First-principles data

MACE-MPA-0 (machine-learned potential) predicts that In5P2Bi3 (space group I-4m2) (remark: without LO-TO splitting) has an ω_max(Γ) of 253 1/cm. DFT-PBEsol predicts that lithium yttrium sulfide (LiYS₂) (space group I4₁/amd) (remark: without LO-TO splitting) has an ω_max(Γ) of 293 1/cm. DFT-HSE06 predicts that MgRhCuGa intermetallic (space group F4̄3m) (remark: without LO-TO splitting) has an ω_max(Γ) of 301 1/cm. PET-MAD-S 1.6 (machine-learned potential) gives lithium zinc indium oxide (LiZn₂InO₄) (space group I4̄2m) (remark: without LO-TO splitting) an ω_max(Γ) of 578 1/cm. PET-OMAD-S (machine-learned potential) gives CaIrSn intermetallic (space group P4/nmm) (remark: without LO-TO splitting) an ω_max(Γ) of 212 1/cm. MACE-MPA-0 (machine-learned potential) gives LaO₆PZr (space group P312) (remark: without LO-TO splitting) an ω_max(Γ) of 687 1/cm. PET-OMat-S (machine-learned potential) predicts that titanium copper silicide (TiCuSi₂) (space group P4/nmm) (remark: without LO-TO splitting) has an ω_max(Γ) of 362 1/cm. DFT-r2SCAN predicts that ZnZrN2 (space group I-42d) (remark: without LO-TO splitting) has an ω_max(Γ) of 728 1/cm. DFT-HSE06 predicts that ThCr2Si2-type As₂Rh₂Sr (remark: without LO-TO splitting) has an ω_max(Γ) of 256 1/cm. DFT-PBEsol predicts that AlLa₂Y intermetallic (space group P4/mmm) (remark: without LO-TO splitting) has an ω_max(Γ) of 184 1/cm. DFT-r2SCAN gives tetragonal InTe₂Tl (space group I4/mcm) (pressure: 1.5 GPa) (remark: without LO-TO splitting) an ω_max(Γ) of 192 1/cm. DFT-HSE06 gives SrRuTeO6 (space group P312) (at 20 GPa) (remark: without LO-TO splitting) an ω_max(Γ) of 776 1/cm. DFT-r2SCAN predicts that S₃SeSn₂ (space group R3̄m) (under biaxial strain of -2.4% in the (0001) plane) (remark: without LO-TO splitting) has an ω_max(Γ) of 319 1/cm. MACE-MPA-0 (machine-learned potential) predicts that VAu₄ intermetallic (space group I4/m) (remark: not the ground state; without LO-TO splitting) has an ω_max(Γ) of 140 1/cm. DFT-r2SCAN predicts that AsBr₃Sr₃ (space group Pm3̄m) (remark: without LO-TO splitting) has an ω_max(Γ) of 151 1/cm. BLYP+D3 gives Hg₃Mg₂S₄Te (space group R3m) (remark: without LO-TO splitting) an ω_max(Γ) of 381 1/cm.